Calculated properties

| compound | space group | case | theory | ionization energy [eV] |
|---|---|---|---|---|
| Ba2GeO2S2 | P21/m | (010) surface, 9.2 Å film | DFT-PBEsol | 5.80 |